Computed values

formula  symmetry  case  functional  result
tetragonal MoPd2Pt  I4/mmm, tetragonal  -  r2SCAN  field gradient Vzz (Pt) -9.81 ×10²¹ V/m²; field gradient's asymmetry (Pt) 0.00
clinopyroxene CaZnGe2O6  -  Al substitutional on Ge (Al_Ge)  HSE06  transition level above valence band (0/-1) 1.08 eV; transition level below conduction band (0/-1) 3.42 eV
monoclinic BaMg2Si2O7  C2/c, monoclinic  at 300 K  r2SCAN  median free path (heat carriers) 10 nm; median lifetime (heat carriers) 2.7 ps
tetragonal ScIr2Al  P4/mmm, tetragonal  -  r2SCAN  field gradient Vzz (Ir) -5.84 ×10²¹ V/m²; field gradient's asymmetry (Ir) 0.00
Pmc2_1 AlGaN2(100) [wurtzite (11-20)]/R-3m Bi2Te3(0001) stack  -  -  r2SCAN+rVV10 with HSE06 band edges  valence offset (film less substrate) -0.92 eV; conduction offset (film less substrate) 3.38 eV
CaCu2S2  P-3m1  -  GW (G0W0@r2SCAN)  computed least direct gap 2.46 eV; computed band gap with spin-orbit coupling 2.45 eV; computed least direct gap with spin-orbit coupling 2.45 eV
Cmce KO(111) grown on P3_221 SiO2(10-10)  -  -  r2SCAN+rVV10  work of separation 0.16 J/m²; shortest distance across 2.91 Å; interface dipole -0.20 eV
orthorhombic Y2AuZn5  Cmcm, orthorhombic  gold-197 Mössbauer spectra  r2SCAN  quadrupole splitting (Au) 2.74 mm/s; field gradient Vzz (Au) 25.7 ×10²¹ V/m²; field gradient's asymmetry (Au) 0.17